Simulation summary

Crystal, Space group, Theory, Inverse range of the screening [Å⁻¹]
Mg3HgTe4, R3m, a fit to the RPA's screening (on r2SCAN's bands), 1.09